Simulation summary

BaCs2ClI3 [No. 71]
functional: mBJ
effective mass of electrons: 0.92 m₀

Ga2STe2 [Imm2]
functional: TASK
effective mass of electrons: 0.34 m₀

Rb2SI4 [No. 139]
functional: GGA-PBEsol
effective mass of electrons: 0.46 m₀

C7H6N2 [No. 4], under an applied pressure of 1.5 GPa
functional: DFT-LDA
remark: doubtful
effective mass of electrons: 3.02 m₀

InGaAl3P5 [R3m]
functional: GGA-PBEsol
effective mass of electrons: 0.35 m₀

B2PAs [No. 160], +1.2% equibiaxial strain in (10-10)
functional: WC
effective mass of electrons: 0.30 m₀

zinc selenide [No. 160]
functional: optB88-vdW
effective mass of electrons: 0.10 m₀
measured: ZnSe (zincblende, F-43m): electron mass 0.14 m_e

C4F6 [No. 166]
functional: r²SCAN+D3(BJ)
remark: doubtful
effective mass of electrons: 8.45 m₀

PbCaSeS [No. 99]
functional: optB88-vdW
effective mass of electrons: 0.15 m₀

CH3N3O2Se [P-1], +1.6% biaxial strain in the (010) plane, other dimensions held
functional: rVV10
effective mass of electrons: 2.59 m₀

La3Ag4SbO4S4 [No. 107]
functional: r²SCAN
effective mass of electrons: 0.76 m₀

Sr2OTe [No. 129], under an applied pressure of 2 GPa
functional: MGGAC
effective mass of electrons: 0.36 m₀